Calculated properties

[PBE] MoC₂ (P6₂22): density of states within about 0.2 eV of the Fermi level = 0.359 states/eV per atom
[PBE] Ni₂PdRuGe₄ (Pm) (remark: doubtful: the average over energy may be far from the value at the Fermi level itself, and can even change the other way): density of states within about 0.2 eV of the Fermi level = 0.322 states/eV per atom
[PBEsol] ordered CuSn₀.₅Ge₀.₅O₂ (P3̄m1): density of states within about 0.2 eV of the Fermi level = 0.339 states/eV per atom
[LDA] SnNiAg₂ (Fm3̄m), on the lattice of Cu2NiSn: density of states within about 0.2 eV of the Fermi level = 0.354 states/eV per atom, mean Fermi velocity = 8.986 10⁵ m/s, largest spin moment on one atom = 0.000 μB
[PBEsol] Ga₂BiLaS₆ (P4/mmm): density of states within about 0.2 eV of the Fermi level = 0.253 states/eV per atom
[optB86b-vdW] Pt8PI (P-4): density of states within about 0.2 eV of the Fermi level = 0.444 states/eV per atom
[PBEsol] Zr2GeO6 (I4/mmm): density of states within about 0.2 eV of the Fermi level = 0.050 states/eV per atom
[PBE] TiSi2-type TiGe₂, +1.8% shear strain between [010] and [001]: density of states within about 0.2 eV of the Fermi level = 0.357 states/eV per atom
[rSCAN] In₂Cu₂AuNi (P3m1): density of states within about 0.2 eV of the Fermi level = 0.279 states/eV per atom
[PBEsol] TaSTe (P6̄m2), on the lattice of ReSTe: density of states within about 0.2 eV of the Fermi level = 0.916 states/eV per atom
[PBE] Zn₃ScB (Pm3̄m): density of states within about 0.2 eV of the Fermi level = 0.650 states/eV per atom
[PBEsol] Pd2Ni2GeSi3 (Pm), +0.75% biaxial strain in the (010) plane: density of states within about 0.2 eV of the Fermi level = 0.268 states/eV per atom, energy relative to the unstrained cell = 0.878 meV/atom, mean in-plane stress, positive in tension = 1.024 GPa
[r2SCAN+rVV10] Sn₂Cu₃Ag₃ (P6̄m2): density of states within about 0.2 eV of the Fermi level = 0.253 states/eV per atom
[SCC-DFTB (tight binding)] Si-II: density of states within about 0.2 eV of the Fermi level = 0.403 states/eV per atom, mean Fermi velocity = 10.90 10⁵ m/s, shear modulus (Hill average) = 82.83 GPa, Young's modulus (Hill average) = 209.2 GPa, energy relative to the Cmcm structure = 278.9 meV/atom, Poisson's ratio (Hill average) = 0.263 [measured: Si (Fd-3m): shear modulus 64.1 GPa, Poisson's ratio 0.23 (substrate, approximate); Si (diamond, Fd-3m): Young's modulus 169 GPa (298 K, in the (111) plane)]
[r²SCAN] Mo₂WNb₂ (R3̄m): density of states within about 0.2 eV of the Fermi level = 0.496 states/eV per atom
[PBE] Mo₄V (Fmmm), -1.5% uniaxial strain along [100]: density of states within about 0.2 eV of the Fermi level = 0.567 states/eV per atom, energy relative to the unstrained cell = 4.393 meV/atom, uniaxial stress, positive in tension = -5.881 GPa